1. w-Al0.917B0.083N with a 180° domain wall on (21-30), IDB* structure, kink-kink separation 2.5 cells, kink-mediated wall motion using the existing kinks, one random occupation of 216 sites: HSE06 on r2SCAN+rVV10 geometries (remark: not checked against measurements) wall energy 261 mJ/m²
2. clean monoclinic ZrO2(-111) surface, intact adsorbed SiMe3Cl, adsorbed at a surface density of 0.75 × 10¹⁴ per cm²: r2SCAN on r2SCAN+rVV10 geometries (remark: at best metastable, as a reacted form is lower) shift of the vacuum level by the adsorbate (relative to the adsorbate-free surface) -0.79 eV